DFT results

PBE+D3 gives triclinic CH4O2Se [P-1] a calculated Eg of 3.60 eV.

r2SCAN+U gives trigonal Be2Fe(PO4)2 [P-3] a calculated Eg of 3.37 eV.